Within HSE06, the Mg_Si defect in α-quartz SiO2 (total magnetic moment 1 μB for q = -1 and 0 μB for q = -2) (remark: such barriers missed their lab check, and real ones can be far lower) is found to have a classical barrier for electron capture at charge state -1 (configuration-coordinate diagram) of 1.85 eV.
The Rh_i defect in 4H-SiC (μ_tot(q = +1) = 2 μB, μ_tot(q = 0) = 1 μB, q = 0 in a metastable atomic configuration) was studied in r2SCAN (remark: the spin is unsure; the carrier changes its orbital on the way; one vibration describes it poorly; such barriers missed their lab check, and real ones can be far lower), where its hole capture barrier E_b (classical, CCD, initial charge state q = 0) equals 0.18 eV.
Within HSE06, the N_i defect in diamond cubic Si (μ_tot(q = 0) = 1 μB, μ_tot(q = -1) = 0 μB, q = -1 in a metastable atomic configuration) (remark: such barriers missed their lab check, and real ones can be far lower) is found to have a classical barrier for electron capture at charge state 0 (configuration-coordinate diagram) of 0.01 eV, a ΔE_b for e⁻ capture (Marcus), initial charge state 0 of 0.01 eV and a Marcus barrier for valence-band hole capture by the -1 charge state of 0.92 eV.
Within DD-r2SCAN, interstitial C in β-Si3N4 (space group P63/m) (net spin 1 μB at charge -1 and 0 μB at charge -2, in a metastable form at charge -2) (remark: one vibration describes it poorly; such barriers missed their lab check, and real ones can be far lower) is found to have a classical barrier for electron capture at charge state -1 (configuration-coordinate diagram) of 1.70 eV, a ΔE_b for e⁻ capture (Marcus), initial charge state -1 of 0.20 eV and a Marcus barrier for valence-band hole capture by the -2 charge state of 1.51 eV.
The Si_Ga–v_O complex in indium gallium zinc oxide (InGaZnO4) (space group P2/m, no. 10) (cation-ordered structure, O site coordinated by 2 Ga + 2 Zn, average distance 1.99 Å, total magnetic moment 1 μB for q = +2 and 0 μB for q = +1, metastable configuration for q = +2) was studied in HISS (remark: one charge is never the lowest (negative U); the pair isn't bound at some charges; such barriers missed their lab check, and real ones can be far lower), where its classical barrier for electron capture at charge state +2 (configuration-coordinate diagram) equals 0.03 eV, its ΔE_b for e⁻ capture (Marcus), initial charge state +2 equals 0.01 eV, its hole capture barrier E_b (classical, CCD, initial charge state q = +1) equals 0.16 eV and its Marcus barrier for valence-band hole capture by the +1 charge state equals 0.17 eV.
Te on O's site in monoclinic HfO2 (space group P21/c) (on the O site with 3 Hf neighbours at a mean 2.08 Å, net spin 1 μB at charge +1 and 0 μB at charge 0) was studied in HSE06 (remark: it has rearranged away from the named sites; one charge is never the lowest (negative U); such barriers missed their lab check, and real ones can be far lower), where its classical barrier for electron capture at charge state +1 (configuration-coordinate diagram) equals 0.77 eV and its ΔE_b for e⁻ capture (Marcus), initial charge state +1 equals 0.96 eV.
Within r2SCAN, the W_i defect in alpha-GaN (total magnetic moment 1 μB for q = +5 and 0 μB for q = +4) (remark: an unsure charge correction; one charge would lose its carrier to a band; such barriers missed their lab check, and real ones can be far lower) is found to have a classical barrier for electron capture at charge state +5 (configuration-coordinate diagram) of 1.82 eV, a ΔE_b for e⁻ capture (Marcus), initial charge state +5 of 1.36 eV, a hole capture barrier E_b (classical, CCD, initial charge state q = +4) of 0.24 eV and a Marcus barrier for valence-band hole capture by the +4 charge state of 0.23 eV.